First-principles data

According to r2SCAN meta-GGA, Cu2AuAl (P4/mmm) has a density of states within about 0.2 eV of the Fermi energy of 0.302 states/eV per atom, a ⟨vF⟩ of 9.761 10⁵ m/s, a C11 of 142.4 GPa, a C12 of 146.8 GPa, a C13 of 144.8 GPa and a C33 of 193.6 GPa. According to HSE06 hybrid DFT, KAgTlAlS₄ (I4̄, #82) has a ΔEf of -0.72 eV per atom.